DFT results

crystal, space group, case, functional, result
CuLaOSe, P4/nmm, "+3% biaxial strain in the (001) plane, other dimensions held", PBEsol, strain-induced change in total energy 19.87 meV per atom; avg. in-plane stress (+ = tension) 5.815 GPa
AgBaAs, P63/mmc, +1.5% uniaxial strain along [0001], PBE+D4, strain-induced change in total energy 1.193 meV per atom; uniaxial tensile stress (negative in compression) 0.884 GPa